Simulation summary

surface reaction SiH₄* → SiH₃* + H* over CoSi(100) (Co/Si termination) at an iPr-dad coverage of 0.6 per nm², 1.56 nm² cell, iPr-dad: 1,4-diisopropyl-1,4-diazabutadiene by optB88-vdW//rev-vdW-DF2 (remark: the same calculation in rev-vdW-DF2 missed its lab check on clean surfaces' barriers; the saddle has no imaginary mode on a rigid slab; the saddle is mainly another motion than the bond's breaking) => activation barrier for the back reaction starting from separately adsorbed products 0.55 eV, transition-state energy relative to the gas-phase reactant -1.01 eV